First-principles data

DFT-PBEsol predicts that a neutral missing Zn atom (site 1 of 2) in MgAgZn2 in I-4m2, tetragonal (32-atom cell, from the pure elements) has a formation energy of 0.77 eV.

DFT-r2SCAN gives a neutral C vacancy (next to 2 Si and 2 W) in WTi2SiC4 in Pm (32-atom cell, from the pure elements) a formation energy of 1.79 eV.

r2SCAN+rVV10+SOC gives a neutral Sb-on-Bi antisite in IrBiSb in P-1 (36-atom cell, from the pure elements) (remark: doubtful: it includes the strain energy of another functional's geometry) a formation energy of -0.56 eV.

DFT-HSE06 predicts that a neutral interstitial Cu atom in Mg2Cd2Se3Te in R3m, rhombohedral (32-atom cell, from the pure elements) (remark: doubtful: it includes the strain energy of another functional's geometry) has a formation energy of 1.86 eV.

DFT-r2SCAN predicts that neutral Co on the Ge site (site 1 of 4) in Co3NiGe8 in C2, monoclinic (36-atom cell, from the pure elements) has a formation energy of 0.86 eV.

DFT (LDA) gives a neutral missing Cu atom (7-fold site) in MgCuAs in P3m1, trigonal (54-atom cell, from the pure elements) (remark: doubtful: it includes the strain energy of another functional's geometry) a formation energy of -0.46 eV.

DFT-PBEsol gives a neutral missing Ti atom (site 2 of 3) in ZrTi3Sb2P2 in P3m1, trigonal (32-atom cell, from the pure elements) a formation energy of 3.28 eV.

DFT (LDA) gives a neutral missing Be atom (site 1 of 3) in Be3CdZn3S7 in R3m, rhombohedral (42-atom cell, from the pure elements) (remark: doubtful: it includes the strain energy of another functional's geometry) a formation energy of 4.33 eV.